| crystal | case | theory | remark | net Ir growth per cycle (300 °C) [atoms/nm²] |
|---|---|---|---|---|
| thermal ALD of Ir on Ir(211) from Ir(CH2CHCH2)3, then O2, then H2 | doses: 10 Pa for 2 s then 100 Pa for 10 s then 100 Pa for 10 s, with 5 s purges | a mean-field microkinetic model on r2SCAN+rVV10//rev-vdW-DF2 (worse than guessing on published processes) | this model missed its lab check; every site acts as a step edge in the model; the precursor already loosens a ligand as it lands; the model has no sink for the precursor's carbon, so any that stays limits growth; unlimited, CVD-like growth from an endless supply of gas, with solid C favoured; may be a numerical spike | 520 |